DFT results

optB88-vdW run on In2Ga2BAs5 (I-4m2), (100) surface plane, 4.0 Å film finished: ionization potential (IP) = 4.7 eV
r2SCAN run on Hf4NbN4 (I4/m), neutral Nb_Hf, 36-atom cell, from the pure elements finished: formation enthalpy = 1.1 eV
SevenNet-0 (machine-learned potential) run on Zr2Ti3Ge4 (P21/c) finished: lowest zone-centre optic mode frequency (negative when imaginary) = 74.28 1/cm
HSE12s+SOC run on YNi2Cu4 (I4/mmm), (101) surface plane, 11.3 Å film (remark: doubtful: it includes the strain energy of another functional's geometry) finished: surface energy = 1.5 J/m2